Calculated properties

compound & symmetry & method & remark & result \\
\hline
tetragonal Sr₄Sb₂O & I4mm & PBEsol & - & elastic modulus C13 25.76 GPa; elastic modulus C33 55.87 GPa; elastic modulus C44 24.87 GPa; Poisson's ratio (Hill) 0.234; isotropic aggregate V_P 4.015 km/s; shear sound speed (polycrystalline) 2.367 km/s \\
tetragonal VNi₂Zn & P4/mmm & PBEsol & - & elastic modulus C13 158.1 GPa; elastic modulus C33 275.3 GPa; elastic modulus C44 130.6 GPa; Poisson's ratio (Hill) 0.303; isotropic aggregate V_P 6.113 km/s; shear sound speed (polycrystalline) 3.252 km/s \\
hexagonal MnNi₅ & P6̄m2 & PBEsol & - & elastic modulus C13 142.0 GPa; elastic modulus C33 418.7 GPa; elastic modulus C44 74.87 GPa; largest atomic spin magnetic moment 0.668 Bohr magnetons; Poisson's ratio (Hill) 0.323; isotropic aggregate V_P 6.278 km/s \\
tetragonal Ba₂CaRuO₆ & I4/m & r2SCAN & not the ground state; doubtful & elastic modulus C13 78.63 GPa; elastic modulus C33 209.6 GPa; elastic modulus C44 49.07 GPa; largest atomic spin magnetic moment 1.202 Bohr magnetons; Poisson's ratio (Hill) 0.297; isotropic aggregate V_P 5.832 km/s \\
tetragonal ScPt₂Ga & P4/mmm & HSE06 & - & elastic modulus C13 101.0 GPa; elastic modulus C33 342.7 GPa; elastic modulus C44 53.23 GPa; Poisson's ratio (Hill) 0.346; isotropic aggregate V_P 4.337 km/s; shear sound speed (polycrystalline) 2.102 km/s \\
tetragonal CsMg₄Bi₃ & P4/mmm & PBEsol & - & elastic modulus C13 11.36 GPa; elastic modulus C33 29.18 GPa; elastic modulus C44 11.50 GPa; Poisson's ratio (Hill) 0.232; isotropic aggregate V_P 2.740 km/s; shear sound speed (polycrystalline) 1.619 km/s \\
tetragonal MoPt₂Zn & P4/mmm & HSE06 & - & elastic modulus C13 166.4 GPa; elastic modulus C33 317.6 GPa; elastic modulus C44 111.7 GPa; Poisson's ratio (Hill) 0.290; isotropic aggregate V_P 4.936 km/s; shear sound speed (polycrystalline) 2.686 km/s \\
trigonal Y₂Tl₂SSe₃ & P3m1 & PBEsol & - & elastic modulus C13 30.48 GPa; elastic modulus C33 83.00 GPa; elastic modulus C44 25.68 GPa; Poisson's ratio (Hill) 0.271; isotropic aggregate V_P 3.470 km/s; shear sound speed (polycrystalline) 1.946 km/s \\
hexagonal BaAuSn & P6̄m2 & HSE06 & - & elastic modulus C13 31.89 GPa; elastic modulus C33 33.47 GPa; elastic modulus C44 26.21 GPa; Poisson's ratio (Hill) 0.271; isotropic aggregate V_P 2.920 km/s; shear sound speed (polycrystalline) 1.636 km/s \\
HfCu & P4/nmm & HISS & - & elastic modulus C13 102.4 GPa; elastic modulus C33 194.6 GPa; elastic modulus C44 66.08 GPa; Poisson's ratio (Hill) 0.289; isotropic aggregate V_P 4.270 km/s; shear sound speed (polycrystalline) 2.328 km/s \\
tetragonal Na₂LiInI₄ & I4/mmm & WC & - & elastic modulus C13 6.93 GPa; elastic modulus C33 44.30 GPa; elastic modulus C44 5.35 GPa; Poisson's ratio (Hill) 0.298; isotropic aggregate V_P 2.695 km/s; shear sound speed (polycrystalline) 1.446 km/s \\
tetragonal ScRh₂Ni & P4/mmm & PBEsol & - & elastic modulus C13 164.5 GPa; elastic modulus C33 253.6 GPa; elastic modulus C44 117.0 GPa; Drude plasma energy ħω_p averaged over directions 5.461 eV; free-carrier plasma energy in the ab plane 5.567 eV; intraband plasma frequency ω_p (E ∥ c) 5.243 eV \\
tetragonal NbCu₃ & P4/mmm & BEEF-vdW & - & elastic modulus C13 108.9 GPa; elastic modulus C33 171.7 GPa; elastic modulus C44 84.84 GPa; Poisson's ratio (Hill) 0.336; isotropic aggregate V_P 4.845 km/s; shear sound speed (polycrystalline) 2.407 km/s \\
ZrAgIn2 & P4/mmm & HSE06 & - & elastic modulus C13 67.15 GPa; elastic modulus C33 151.7 GPa; elastic modulus C44 57.84 GPa; Poisson's ratio (Hill) 0.274; isotropic aggregate V_P 4.341 km/s; shear sound speed (polycrystalline) 2.422 km/s \\
tetragonal SrMg₂P₂ & I4/mmm & PBEsol & - & elastic modulus C13 23.69 GPa; elastic modulus C33 81.82 GPa; elastic modulus C44 1.88 GPa; Poisson's ratio (Hill) 0.365 \\
tetragonal MgPb₂S₂Se & I4/mmm & PBEsol & - & elastic modulus C13 21.63 GPa; elastic modulus C33 121.3 GPa; elastic modulus C44 6.84 GPa; 50th-percentile optical transition energy 3.270 eV; Poisson's ratio (Hill) 0.331 \\